Relaxed structures from a DFT study of these cases:
- solid Cr(C12H13)2 (C12H13 has SMILES Cc1cc2c(C)ccc(C)[c-]2c1); molecular crystal
- gaseous Cr(C12H13)2 (C12H13 has SMILES Cc1cc2c(C)ccc(C)[c-]2c1)

They can include metastable forms, forms that only their symmetry keeps from distorting, and reference structures, such as a clean host or a free molecule. Many lattices were held, and may come from another functional.

The crystal (Cr(C12H13)2, net moment 12 μB), relaxed in rev-vdW-DF2 with the lattice free:
{"group": "P2_1/c", "cell": {"a": 14.926, "b": 9.661, "c": 19.446, "beta": 95.3}, "sites": [["C", "4e", 0.0157, 0.6218, 0.5924], ["C", "4e", 0.0362, 0.1149, 0.1568], ["C", "4e", 0.0377, 0.5911, 0.2973], ["C", "4e", 0.0425, 0.6737, 0.0087], ["C", "4e", 0.0575, 0.0095, 0.1094], ["C", "4e", 0.0608, 0.685, 0.5379], ["C", "4e", 0.0863, 0.2356, 0.1574], ["C", "4e", 0.1234, 0.0387, 0.3641], ["C", "4e", 0.128, 0.0301, 0.0638], ["C", "4e", 0.1295, 0.5898, 0.5196], ["C", "4e", 0.1535, 0.2422, 0.6114], ["C", "4e", 0.1747, 0.159, 0.0639], ["C", "4e", 0.1971, 0.6622, 0.7549], ["C", "4e", 0.1977, 0.564, 0.8803], ["C", "4e", 0.2229, 0.656, 0.8281], ["C", "4e", 0.2362, 0.6767, 0.1533], ["C", "4e", 0.2428, 0.1831, 0.0132], ["C", "4e", 0.2434, 0.5761, 0.9453], ["C", "4e", 0.2511, 0.7336, 0.2249], ["C", "4e", 0.2839, 0.1944, 0.8067], ["C", "4e", 0.295, 0.7445, 0.3435], ["C", "4e", 0.313, 0.6796, 0.2797], ["C", "4e", 0.3131, 0.6741, 0.9606], ["C", "4e", 0.3407, 0.7363, 0.4111], ["C", "4e", 0.3496, 0.0796, 0.2077], ["C", "4e", 0.3575, 0.204, 0.3273], ["C", "4e", 0.3862, 0.1101, 0.277], ["C", "4e", 0.3906, 0.5873, 0.6092], ["C", "4e", 0.4, 0.5332, 0.6814], ["C", "4e", 0.4016, 0.1973, 0.3929], ["C", "4e", 0.4147, 0.6323, 0.4255], ["C", "4e", 0.4237, 0.0931, 0.6178], ["C", "4e", 0.4593, 0.0133, 0.2949], ["C", "4e", 0.467, 0.5749, 0.736], ["C", "4e", 0.4719, 0.1011, 0.4109], ["C", "4e", 0.4979, 0.5088, 0.1364], ["Cr", "2a", 0, 0, 0], ["Cr", "4e", 0.3347, 0.6044, 0.7661], ["H", "4e", 0.0274, 0.0068, 0.7683], ["H", "4e", 0.0295, 0.148, 0.4932], ["H", "4e", 0.0401, 0.1672, 0.8829], ["H", "4e", 0.0425, 0.6759, 0.2601], ["H", "4e", 0.0566, 0.512, 0.8601], ["H", "4e", 0.0629, 0.6664, 0.9559], ["H", "4e", 0.0726, 0.182, 0.6937], ["H", "4e", 0.08, 0.5937, 0.0402], ["H", "4e", 0.1038, 0.5827, 0.328], ["H", "4e", 0.1236, 0.1184, 0.4046], ["H", "4e", 0.1295, 0.0903, 0.3141], ["H", "4e", 0.1452, 0.6004, 0.7261], ["H", "4e", 0.1754, 0.6083, 0.4801], ["H", "4e", 0.1869, 0.5907, 0.1514], ["H", "4e", 0.1892, 0.143, 0.6132], ["H", "4e", 0.2092, 0.7445, 0.6162], ["H", "4e", 0.2118, 0.1705, 0.9597], ["H", "4e", 0.2217, 0.2477, 0.786], ["H", "4e", 0.225, 0.5077, 0.9866], ["H", "4e", 0.2683, 0.1289, 0.8503], ["H", "4e", 0.2718, 0.2124, 0.5182], ["H", "4e", 0.2929, 0.1319, 0.1794], ["H", "4e", 0.2984, 0.1075, 0.02], ["H", "4e", 0.2991, 0.636, 0.1357], ["H", "4e", 0.3028, 0.1252, 0.7651], ["H", "4e", 0.3198, 0.5883, 0.5875], ["H", "4e", 0.3463, 0.6783, 0.0131], ["H", "4e", 0.365, 0.6024, 0.2733], ["H", "4e", 0.3663, 0.0767, 0.649], ["H", "4e", 0.3819, 0.2317, 0.9327], ["H", "4e", 0.3877, 0.5263, 0.4296], ["H", "4e", 0.3989, 0.0849, 0.5629], ["H", "4e", 0.4172, 0.6933, 0.6073], ["H", "4e", 0.4287, 0.5231, 0.5749], ["H", "4e", 0.4463, 0.2004, 0.6284], ["H", "4e", 0.4562, 0.6556, 0.4739], ["H", "4e", 0.4587, 0.6291, 0.3829], ["H", "4e", 0.4858, 0.1601, 0.7674], ["H", "4e", 0.4967, 0.6, 0.036]]}

A free molecule (24 C, 1 Cr and 26 H atoms, net moment 2 μB), relaxed in rev-vdW-DF2:
51
pbc="F F F"
H -2.707 2.316 -1.9
H -3.556 0.006 -2.108
H -2.151 2.986 1.881
H -3.555 0.967 1.651
H -0.934 3.907 -1.648
H 0.533 3.429 -2.544
H 0.498 3.298 -0.778
H -3.233 -2.383 -2.169
H -1.749 -2.996 -1.388
H -1.792 -2.78 -3.143
H -0.01 4.083 2.04
H 1.383 3.187 1.374
H 1.072 3.158 3.114
H -2.475 -2.261 0.699
H -3.842 -1.404 1.458
H -2.672 -2.307 2.459
H 3.884 -1.36 -2.626
H 3.532 -2.338 -1.183
H 4.152 -0.677 -1.007
H 3.155 -2.331 2.906
H 3.849 -1.532 1.476
H 2.847 -2.992 1.285
H 2.371 1.438 -1.491
H 0.838 -2.663 -1.786
H 2.552 0.886 1.921
H 0.07 -2.718 1.588
C -1.989 1.491 -1.907
C -2.476 0.163 -2.023
C -1.664 2.007 1.859
C -2.471 0.847 1.73
C -0.64 1.776 -1.799
C -1.637 -0.935 -2.033
C -0.286 1.943 1.957
C -1.934 -0.427 1.697
C -0.114 3.176 -1.687
C -2.134 -2.342 -2.189
C 0.577 3.158 2.128
C -2.779 -1.659 1.572
C 3.481 -1.32 -1.598
C 2.958 -2.056 1.854
C 1.69 0.595 -1.595
C 0.88 -1.575 -1.768
C 1.682 0.231 1.869
C 0.37 -1.675 1.677
C 0.264 0.673 -1.808
C -0.236 -0.685 -1.922
C 0.309 0.647 1.925
C -0.516 -0.541 1.798
C 2.08 -0.797 -1.594
C 1.735 -1.203 1.746
Cr 0.786 -0.412 0.031

A free molecule (24 C, 1 Cr and 26 H atoms, net moment 2 μB), relaxed in rev-vdW-DF2:
51
pbc="F F F"
H -3.726 -2.508 1.925
H -3.456 -3.437 -0.348
H 3.726 2.508 -1.925
H 3.456 3.437 0.348
H -3.392 -0.783 3.569
H -3.488 0.862 2.885
H -1.91 0.177 3.305
H -2.755 -1.663 -3.299
H -2.659 -3.309 -2.615
H -1.187 -2.316 -2.799
H 3.488 -0.862 -2.885
H 3.392 0.783 -3.569
H 1.91 -0.177 -3.305
H 1.187 2.316 2.799
H 2.659 3.309 2.615
H 2.755 1.663 3.299
H -1.095 3.68 -1.633
H 0.392 2.794 -2.059
H 0.199 3.461 -0.426
H 1.095 -3.68 1.633
H -0.199 -3.461 0.426
H -0.392 -2.794 2.059
H -1.449 2.091 1.36
H -0.97 0.44 -2.681
H 1.449 -2.091 -1.36
H 0.97 -0.44 2.681
C -3.236 -1.897 1.162
C -3.081 -2.43 -0.144
C 3.236 1.897 -1.162
C 3.081 2.43 0.144
C -2.774 -0.639 1.506
C -2.458 -1.728 -1.159
C 2.774 0.639 -1.506
C 2.458 1.728 1.159
C -2.903 -0.073 2.888
C -2.259 -2.288 -2.536
C 2.903 0.073 -2.888
C 2.259 2.288 2.536
C -0.337 2.971 -1.253
C 0.337 -2.971 1.253
C -1.509 1.419 0.504
C -1.255 0.546 -1.635
C 1.509 -1.419 -0.504
C 1.255 -0.546 1.635
C -2.157 0.134 0.478
C -1.998 -0.411 -0.857
C 2.157 -0.134 -0.478
C 1.998 0.411 0.857
C -0.973 1.693 -0.807
C 0.973 -1.693 0.807
Cr 0 0 0
